Computed values

Formula  Symmetry  Case  Theory  Result
NbMoN  Pmn2_1, #31  -  HSE06 hybrid DFT  D(E) averaged from about 0.2 eV below to about 0.2 eV above EF 0.518 states/eV per atom
Sr4Ag2N  I4/mmm, #139  -  mTASK  D(E) averaged from about 0.2 eV below to about 0.2 eV above EF 0.398 states/eV per atom
CaCuSi3  I4mm, #107  -  HSE06 hybrid DFT  D(E) averaged from about 0.2 eV below to about 0.2 eV above EF 0.174 states/eV per atom
Co2PdPt5  I4/mmm  -  r2SCAN+rVV10  D(E) averaged from about 0.2 eV below to about 0.2 eV above EF 0.773 states/eV per atom; spin polarization near the Fermi level -19.81 %; maximum spin magnetic moment on a single atom 2.267 Bohr magnetons
TiNi3  Pm-3m, #221  lattice fixed to that of TiRh3  GAM  D(E) averaged from about 0.2 eV below to about 0.2 eV above EF 1.145 states/eV per atom; average Fermi velocity 1.147 10⁵ m/s; maximum spin magnetic moment on a single atom 0.000 Bohr magnetons
SrCaZn  P4/nmm  -  r2SCAN meta-GGA  D(E) averaged from about 0.2 eV below to about 0.2 eV above EF 1.073 states/eV per atom
D0a TiCu3  -  [010] axis strained uniaxially by -2%  WC  D(E) averaged from about 0.2 eV below to about 0.2 eV above EF 0.670 states/eV per atom
Y3GaN  Pm-3m, #221  -  DFT (PBEsol)  D(E) averaged from about 0.2 eV below to about 0.2 eV above EF 0.361 states/eV per atom; Hill-averaged shear modulus GH 71.08 GPa; E_VRH 171.2 GPa; c11 208.3 GPa; c12 40.50 GPa; c44 63.63 GPa
TiCu2Zn  F-43m, #216  -  DFT-LDA  D(E) averaged from about 0.2 eV below to about 0.2 eV above EF 0.431 states/eV per atom; average Fermi velocity 3.855 10⁵ m/s
RhGa  Pm-3m, #221  lattice fixed to that of CoGa  r2SCAN meta-GGA  D(E) averaged from about 0.2 eV below to about 0.2 eV above EF 0.283 states/eV per atom; average Fermi velocity 6.081 10⁵ m/s; ħω_p (directional average) 5.846 eV; bulk resistivity × MFP, directional mean 13.31 10⁻¹⁶ Ω m²
V2NiSi2  Immm  on the lattice of Nb2NiSi2  AM05  D(E) averaged from about 0.2 eV below to about 0.2 eV above EF 0.603 states/eV per atom
CsCl-type CoSi  -  -1.5% biaxial strain parallel to (001)  r2SCAN meta-GGA  D(E) averaged from about 0.2 eV below to about 0.2 eV above EF 0.458 states/eV per atom; average Fermi velocity 2.901 10⁵ m/s; spin polarization near the Fermi level -60.50 %; maximum spin magnetic moment on a single atom 0.912 Bohr magnetons; energy difference ΔE with respect to the unstrained lattice 5.105 meV atom⁻¹